DD-PBE0 on HSE06 geometries gives Cd on Ga's site next to Si on Ga's site in wurtzite GaN in P63mc (charge +1, spin 1/2, about C1 symmetry, nucleus: Ga with 4 N at 1.92 to 1.99 Å, 1.95 Å from the atom with the most spin) (remark: the isotropic part lacks core polarization) an isotropic ⁶⁹Ga hyperfine coupling a of -86.4 MHz and an axial ⁶⁹Ga hyperfine coupling b (A∥ = a + 2b) of 1.56 MHz.